Calculated properties

At the HSE06 on r2SCAN geometries level, an In atom (neighbours O at 2.15, 2.16, 2.18, 2.26, 2.28 and 2.31 Å; nearest metal In at 3.14 Å; 2.4 Å from the defect) at an O vacancy holding one H (charge 0; as H on metal; the missing O was bonded to 1 In and 2 Ga; nearest metals In at 1.9 Å, Zn at 2.0 Å, In at 2.4 Å, In at 2.5 Å and Ga at 3.4 Å) in amorphous mixed oxide of indium, gallium and zinc in the atomic proportions 4:1:1 (remark: not checked against measurements; a learned potential made the glass; the structure isn't a minimum in HSE06; this method's Ga and In couplings were 30 to 70% too small in two measured radicals; the isotropic part lacks core polarization; this form is never the stable one in HSE06) shows a ¹¹⁵In hyperfine tensor average (Axx + Ayy + Azz)/3 of -30.5 MHz, a ¹¹⁵In HFCC (smallest-magnitude principal component) of -28.8 MHz, a principal ¹¹⁵In hyperfine coupling constant of intermediate magnitude of -30.9 MHz and a largest-magnitude principal value of the ¹¹⁵In hyperfine tensor of -31.8 MHz. At the B2GP-PLYP-D3(BJ)//ωB97X-D3(BJ) level, the gas-phase dissociative electron attachment e⁻ + VO(OiPr)3 → VO(OiPr)2 + OiPr⁻ (remark: not checked against measurements) shows a thermochemical onset at 0 K of 2.48 eV. According to HSE06 hybrid DFT, an O vacancy near the interface of amorphous HfO2 on amorphous InGa3Zn2O8 (2.6 Å into the amorphous InGa3Zn2O8 from interface 2, at a site bonded to 1 Ga + 1 In + 1 Zn) (remark: one site in one model) has a total spin magnetic moment (q = 0) of 0.00 μB and a minimum Zn-In distance across the vacancy (q = 0) of 2.76 angstrom. According to RPBE//rev-vdW-DF2, the reaction Ti(N(CH3)2)Cl* → Ti(N(CH3)2)* + Cl* on Al-terminated γ-TiAl(110) (remark: this method puts whole depositions too far uphill; may include the slab's own magnetism) has a reaction energy with each species adsorbed separately of 1.00 eV. At the r2SCAN meta-GGA level, C at the asymmetric 61.9° grain boundary (1 -5 5)/(-7 -1 1) (Σ17) in fluorite CoSi2 (lowest arrangement found, 3.96 solute atoms per nm²) (remark: a lower structure may exist) shows a minimum C-Si distance of 1.84 angstrom, a ⟨q_Bader⟩ of solute C of -1.55 e and a mean Voronoi volume of the carbon solutes of 9.5 Å3. According to PBEsol ΔSCF on HSE06 geometries, a Zr atom (bonded to 5 O at 2.05 to 2.42 Å; 2.4 Å from the defect's centre; 2.0 Å into the amorphous ZrO2 from the interface) at an O vacancy (charge +1; spin moment 1 μB; 3.1 Å into the amorphous ZrO2 from the interface) in a stack of a-ZrO₂-coated a-Al₂O₃ (remark: atoms' shifts narrowly missed their lab check; one small model of the interface; includes a wider rearrangement of the stack) has an initial-state Zr 3d binding energy shift relative to the same atom in the defect-free structure of -0.11 eV and a Zr 3d chemical shift due to final-state effects, relative to the same atom in the defect-free system of -0.47 eV. According to RPBE + a wind-force scattering model, the jump of one host Mo atom into a neighboring Mo vacancy in tetragonal Mo₅Si₃ [I4/mcm, tetragonal] (2.86 Å hop between equivalent Mo 16k sites, jump vector (0, 0.15, -0.5) in fractional coordinates) (remark: the same calculation in r2SCAN missed its lab check; its sign is often wrong in transition metals) has a K (= Z*w·ρ, j ∥ jump direction, negative along the electron flow) of -240 μΩ·cm. According to r2SCAN+rVV10, the reaction Zr(OiPr)* + F* + iPrOH(g) → Zr(OiPr)2* + HF(g) at a top Zr atom (originally bonded to 6 F) on (100) surface of β-ZrF₄ (1.54 nm² surface cell) (remark: not checked against measurements; a state may be metastable) has an energy of reaction for ligand uptake of 0.15 eV. According to detailed balance with unit sticking on optB88-vdW//rev-vdW-DF2, the HF/W(110) adsorption system (remark: the same calculation in rev-vdW-DF2 missed its lab check on binding energies) has a desorption rate constant at 200 °C, log10(k/s⁻¹) of 11.0, a desorption rate constant at 300 °C, log10(k/s⁻¹) of 11.5 and a desorption rate constant at 400 °C, log10(k/s⁻¹) of 11.8. At the PBE0-D3(BJ)//ωB97X-D3(BJ) level, the gas-phase reaction Ru(EtCp)(dmpd) + C6H5OH → Ru(OC6H5)(dmpd) + EtCpH (second reactant: a molecular model of a phenolic hydroxyl; surface modeled: an oxidised carbon mask, or a resist; EtCpH: 1-ethylcyclopentadiene, dmpd: 2,4-dimethylpentadienyl) (remark: not checked against measurements) shows a reaction enthalpy ΔHr (298 K) of 196.2 kJ mol⁻¹. According to ωB97X-V, the transition state (TS) for gas-phase formation of Mo(N(SiH₃)₂)Cl₄ and HCl from MoCl₅ and SiH₃NHSiH₃ (doublet path; second reactant: a molecular model of an imide bridge; surface modeled: silicon nitride) has a H···Cl separation in the nascent bond of 1.45 angstrom and a Mayer bond order of the forming H-Cl bond of 0.65. According to HSE06 hybrid DFT, hexagonal ReHfSi [P6̄2m, hexagonal] (cell and coordinates from the r²SCAN meta-GGA) has a G/A (ballistic) across (0001) of 0.290 ×10¹⁵ S/m², a G/A (ballistic) across (101̄0) of 0.143 ×10¹⁵ S/m², a G/A (ballistic) across (112̄0) of 0.149 ×10¹⁵ S/m² and a G/A (ballistic) across (101̄1) of 0.271 ×10¹⁵ S/m². At the PBE0-D3(BJ)/SMD//B3LYP-D4 level, acidic Si–O hydrolysis by H₃O⁺(aq) in borosilicate glass modeled as the Si(OH)₃–OB(OH)₂ cluster (with 3 extra explicit water molecules and 1 M etchant, via an associative route) (remark: this method missed its lab check; probably too high, as the hydronium must stay beside the bond) shows a Gibbs energy of activation at 25 °C taken as the largest increase from the reactants or any preceding minimum of 83.6 kJ mol⁻¹ and a log10 of the per-bond transition state theory rate in s⁻¹ at 25 °C in 1 M etchant of -1.9. At the r2SCAN meta-GGA level, hydrogen interstitial (H_i) in a-InGaZnO₄ quenched at a rate of 3 K/ps (q = -1, d(H–In) = 1.80 Å, d(H–Zn) = 1.94, 2.12 Å, nearest H···O = 2.17 Å) (remark: a learned potential made the glass; this method's wavenumbers just missed their lab check) shows a highest H vibrational frequency in the harmonic approximation of 1583 1/cm and a Bader charge of H of -0.44 e. According to r2SCAN meta-GGA, Al_{Pb} in orthorhombic ZrPbO₃ [Pbam, orthorhombic] (4h lattice site, first shell of 8 O atoms, mean neighbour separation 2.73 Å) has a net atomic charge of Al from Bader analysis, defect charge state +1 of 2.56 e. According to r2SCAN meta-GGA, N located at the Σ7 (0001) twist grain boundary of hcp Ru (most stable site, solute coverage of 1 atom per 1.33 nm²) has a r_min(N–Ru) measured from the solute of 1.96 angstrom, a Bader charge of solute N of -1.09 e and a N solute Voronoi volume of 9.1 Å3.